First-principles data

CsCaH3 in Pm-3m (+2% biaxial strain in the (111) plane, other dimensions held) was studied in GW (G0W0 from PBE), where its computed E$_g$ equals 5.40 eV.

Within PET-OMat-S (machine-learned potential), Pb5Ge11 in P3m1 (+3% biaxial strain in the (0001) plane) is found to have a ΔE vs. the undeformed cell of 14.60 meV atom⁻¹ and a mean in-plane stress σ$_∥$ (positive = tensile) of 2.535 GPa.